MoOCl₄/(2×1)-O/Mo(110) with half a monolayer of threefold-site O (coverage 0.89 per nm², reacted: split into MoOCl3 (on Mo and O) and Cl (on Mo), 1 Mo-Cl bond opened) was studied in vdW-DF2 (remark: not checked against measurements; other products may be lower), where its reactive adsorption energy from the gas (negative if exothermic) equals -2.58 eV.
BuOH adsorbed on bare θ-TaN(0001), ending in Ta (coverage 1.12 per nm², reacted: split into C4H9O (on Ta) and H (on Ta), 1 O-H bond opened) was studied in r²SCAN+rVV10 (remark: this method missed its lab check; the surface is metastable, as it has a lower form; other products may be lower), where its reactive adsorption energy from the gas (negative if exothermic) equals -4.11 eV.
Within r²SCAN+rVV10, Sn(NMe2)4 adsorbed on bare Ir(111) (coverage 0.98 per nm², reacted: split into SnC6H18N3 (on Ir) and C2H6N (on Ir), 1 Sn-N bond opened) (remark: this method missed its lab check; other products may be lower) is found to have a reactive adsorption energy from the gas (negative if exothermic) of -4.65 eV.
GaMe3 adsorbed on fluorinated rutile SnO2(110), with 4.7 terminal F and 4.7 bridging F per nm² (coverage 0.78 per nm², reacted: split into GaCH3 (on F and O) and C2H6 (unbound), 2 Ga-C bonds opened and 1 C-C bond formed) was studied in r²SCAN+rVV10 (remark: not checked against measurements; electrons probably enter the slab's conduction band, so it's sensitive to the cell and method; depends on the slab's thickness; other products may be lower), where its reactive adsorption energy from the gas (negative if exothermic) equals -2.57 eV.
HBr on bare C-type (bixbyite) In₂O₃(111) (coverage 0.56 per nm², reacted: split into Br (on In) and H (on O), 1 Br-H bond opened) was studied in rev-vdW-DF2//r²SCAN+rVV10 (remark: not checked against measurements; other products may be lower), where its reactive adsorption energy from the gas (negative if exothermic) equals -2.66 eV.
Within r²SCAN+rVV10, SiMeCl3 adsorbed on bare Si(100), with buckled dimers (p(2×2)) (coverage 0.85 per nm², reacted: split into SiCH3Cl2 (on Si) and Cl (on Si), 1 Si-Cl bond opened) (remark: this method missed its lab check; other products may be lower) is found to have a reactive adsorption energy from the gas (negative if exothermic) of -2.49 eV.
Within r²SCAN+rVV10, the enol tautomer of acetylacetone on pristine GaN(101̄0) (coverage 1.01 per nm², reacted: split into C5H7O2 (on Ga) and H (on N), 1 O-H bond opened) (remark: not checked against measurements; other products may be lower) is found to have a reactive adsorption energy from the gas (negative if exothermic) of -3.63 eV.
Cl₂ adsorption on Ge(100)-2×1 with a single H on each atom of every dimer (coverage 0.78 per nm², reacted: split into 2 × Cl (on Ge), 1 Cl-Cl bond opened) was studied in ωB97M-V//r²SCAN+rVV10 (remark: not checked against measurements; other products may be lower), where its reactive adsorption energy from the gas (negative if exothermic) equals -3.18 eV.
Within rev-vdW-DF2, SiI₄ on the Ru(0001) surface covered by one monolayer of H occupying fcc threefold hollows (coverage 0.99 per nm², reacted: split into SiI3 (on Ru) and I (on Ru), 1 I-Si bond opened) (remark: not checked against measurements; other products may be lower) is found to have a reactive adsorption energy from the gas (negative if exothermic) of -0.97 eV.
H₂O₂ on defective single-layer MoS₂ (unsupported), with 1 in 16 S sites of the top S layer vacant (coverage 0.72 per nm², reacted: split into O (on Mo) and OH2 (unbound), 1 O-O and 1 O-H bonds opened and 1 O-H bond formed) was studied in r²SCAN+rVV10 (remark: not checked against measurements; other products may be lower), where its reactive adsorption energy from the gas (negative if exothermic) equals -5.75 eV.
Within rev-vdW-DF2//r²SCAN+rVV10, SiMeCl3 adsorbed on amorphous HfO2 with 6.7 OH per nm² (coverage 0.84 per nm², reacted: split into SiCH3Cl2 (on O) and Cl (on Hf), 1 Si-Cl bond opened) (remark: not checked against measurements; one small patch, and a learned potential made the glass; other products may be lower) is found to have a reactive adsorption energy from the gas (negative if exothermic) of -1.70 eV.
Within ωB97M-V//r²SCAN+rVV10, CF2 adsorbed on bare anatase TiO2(101) (coverage 0.86 per nm², reacted: split into CF (on O and Ti) and F (on Ti), 1 C-F bond opened) (remark: not checked against measurements; other products may be lower) is found to have a reactive adsorption energy from the gas (negative if exothermic) of -2.27 eV.
NF3 adsorbed on bare TiN(100) (coverage 0.86 per nm², reacted: split into N (on N and Ti) and 3 × F (on Ti), 3 F-N bonds opened) was studied in r²SCAN+rVV10 (remark: this method missed its lab check; other products may be lower), where its reactive adsorption energy from the gas (negative if exothermic) equals -10.68 eV.
Within RPBE-D3//r²SCAN+rVV10, SiH₄ adsorbed on bare rutile-phase GeO₂(110) (coverage 0.93 per nm², reacted: split into SiH3 (on O) and H (on Ge), 1 Si-H bond opened) (remark: not checked against measurements; depends on the slab's thickness; other products may be lower) is found to have a reactive adsorption energy from the gas (negative if exothermic) of -1.54 eV.
Within vdW-DF2, Cl2 adsorbed on W(110), with half a layer of O in threefold hollows (2×1) (coverage 0.88 per nm², reacted: split into 2 × Cl (on W), 1 Cl-Cl bond opened) (remark: not checked against measurements) is found to have a reactive adsorption energy from the gas (negative if exothermic) of -4.21 eV.
CF on unpassivated CoSi₂(111), Si-Co-Si trilayer-terminated (coverage 0.91 per nm², reacted: split into C (on Si) and F (on Si), 1 C-F bond opened) was studied in vdW-DF2 (remark: not checked against measurements; other products may be lower), where its reactive adsorption energy from the gas (negative if exothermic) equals -4.73 eV.